crystal & symmetry & system & method & work function Φ [eV] \\
\hline
TlBi2Te(110) surface & #123 & - & r2SCAN+rVV10 & 4.56 \\
ScZr4N4 & I4/m & (310) surface & r2SCAN & 2.64 \\